Calculated properties

## SbICl2 in No. 62
r2SCAN+D3 results
strongest infrared line: 279 cm⁻¹
strength of the strongest infrared line: 241 km/mol per formula unit
strength per volume of all the infrared lines: 4.31 km/mol per Å³
share of the strongest infrared line in the strength of all: 42 %
highest vibration at Γ, without the longitudinal shift: 334 cm⁻¹